HSE06 on r2SCAN geometries run on non-crystalline InGaZnO4, Ga atom (bonded to 5 O; 3.98 Å from the defect) at an O vacancy (charge 0; the missing O was bonded to 1 In, 1 Ga and 1 Zn; nearest metals In at 1.8 Å, Zn at 1.9 Å, Ga at 2.3 Å, In at 2.9 Å and In at 3.5 Å) (remark: such values missed their lab check; a learned potential made the glass) finished: nuclear quadrupole coupling constant C_Q of ⁷¹Ga = -26.8 MHz